Computed values

Task: estimate the DFT-PBEsol result for Ga<sub>5</sub>InN<sub>2</sub>As<sub>4</sub> [#6].
Answer: electronic density of states near the Fermi level (within about 0.4 eV) 0.108 states/eV per atom

Q: What does DFT-PBE give for HfIn<sub>2</sub>CdO<sub>6</sub> [#187]?
A: The electronic density of states near the Fermi level (within about 0.2 eV) is 0.106 states/eV per atom.

Q: What does r2SCAN+D3(BJ) give for WTaS<sub>2</sub>Te<sub>2</sub> [#8] (+2% axial strain in the [010] direction)?
A: The theoretical E<sub>gap</sub> is 0.00 eV.

Task: estimate the SCAN result for V3Mn3Sn2 [P-6m2] (+0.8% biaxial strain in the (0001) plane) (remark: doubtful).
Answer: electronic density of states near the Fermi level (within about 0.2 eV) 0.838 states/eV per atom, spin polarisation near the Fermi level 2.11 % and highest spin magnetic moment among all atomic sites 1.870 Bohr magnetons

Q: What does DFT-PBE give for SnSSe [#160] (-0.8% axial strain in the [1-100] direction)?
A: The volume per atom is 26.6 A^3/atom.

Task: estimate the MACE-MPA-0 (machine-learned potential) result for Ga<sub>2</sub>InAlO<sub>6</sub> [#164] (-0.75% (10-10) biaxial strain).
Answer: volume per atom 10.9 A^3/atom

Q: What does DFT-r2SCAN give for Ni3In2S2 [R-3m] (-1.5% uniaxial strain along [0001])?
A: The electronic density of states near the Fermi level (within about 0.2 eV) is 0.417 states/eV per atom.

Q: What does HSE06@PBE give for Hf<sub>3</sub>S<sub>4</sub>Se<sub>2</sub> [#156]?
A: The theoretical E<sub>gap</sub> is 1.34 eV.